When a (101) surface slab of Ir₂Ti₂Mg (around 11 Å in thickness, indices relative to the ordered structure's axes, outermost Ir exchanged for Co) is calculated with optPBE-vdW, the work function Φ is 3.92 eV.

We ran AM05 on neutral antisite Ga on the Y sublattice (Ga_Y) in Ga₂Zn₆Y (space group P4/mmm) (36-atom supercell, referenced to the pure elements) (remark: doubtful: it includes the strain energy of another functional's geometry) and found that its formation enthalpy is 3.16 eV.

When a Pb dopant on an In site (Pb_In) (6-fold site) in In₄SnMgS₈ (space group R3m) (1-in-8 replacement) is calculated with GGA-PBEsol, the ΔE_sub is 0.50 eV.

When the (110) surface of HgMnK₂Cl₆ (space group P1̄) (7.2-Å-thick slab) is calculated with HSE (remark: not the ground state), the conduction band minimum below the vacuum level is 3.35 eV.

When In₂Al₂Mo₂Sc (space group Imm2) is calculated with WC, the electronic DOS in a window of about ±0.4 eV centered on the Fermi energy is 0.547 states/eV per atom.

When the (100) surface of InSrP (space group P4/nmm) (4.3-Å-thick slab) is calculated with GGA-PBEsol, the conduction band minimum below the vacuum level is 3.39 eV.

When Cs2ZnSnTe3Se (space group Cm) is calculated with HSE, the volume per atom is 38.1 Å^3/atom.

When the (110) surface of K₂FrAs (space group Fm3̄m) (8.8-Å-thick slab) is calculated with HSE (remark: doubtful: it includes the strain energy of another functional's geometry), the surface energy γ is 0.26 J/m^2.

We ran HSE on a Hf dopant on a Np site (Hf_Np) in NpP (neptunium monophosphide) (space group Fm3̄m) (1-in-16 replacement) and found that its electronic DOS in a window of about ±0.4 eV centered on the Fermi energy is 0.362 states/eV per atom, its degree of spin polarisation around EF is 44.94 %, its total magnetic moment per cell is 57.66 Bohr magnetons and its largest local magnetic moment (spin contribution) is 3.460 Bohr magnetons.

When Ba₂CN₂Br₂ (space group C2/m) is calculated with GGA-PBEsol, the electron effective mass m* is 0.42 m_0.

When Cd₂TlRbK₂Si₂S₈ (space group P222) is calculated with GGA-PBEsol, the hole effective mass (harmonic mean over directions) is 1.817 m_0 and the maximum zone-centre phonon frequency ω_max of the modelled cell is 496.1 cm⁻¹.

When the (112̄0) surface of Al₃InPAs₃ (space group P3m1) (4.0-Å-thick slab) is calculated with HSE, the computed energy gap is 2.67 eV.

When a Sn dopant on a B site (Sn_B) in Be₂BO₃F (space group R3̄c) (1-in-6 replacement) is calculated with GGA-PBEsol, the computed maximum bandgap in the neighbourhood of the Fermi energy is 3.902 eV and the computed HOMO-LUMO gap is 0.601 eV.

When the (112̄0) surface of MoHfN₂ (space group P6̄m2) (5.9-Å-thick slab) is calculated with GGA-PBEsol, the computed energy gap is 0.00 eV.

We ran optPBE-vdW on Pd3Ni3Ge2Si (space group P31m) and found that its electronic DOS in a window of about ±0.4 eV centered on the Fermi energy is 0.305 states/eV per atom.

When a Pb dopant on a Ru site (Pb_Ru) (site 2 of 3) in Ru₃BiO₆ (space group R3) (1-in-9 replacement) is calculated with r²SCAN+rVV10, the ΔE_sub is 0.22 eV.